DFT results

PBE+D3(BJ) predicts that NiBrI (space group R3m) (-1.5% biaxial strain in the (0001) plane) has a strain normal to the (0001) plane of 0.979 %.
DFT-r2SCAN predicts that Ta2NbV3N6 (space group P-6) (+2% biaxial strain in the (0001) plane) has a strain normal to the (0001) plane of -0.838 %.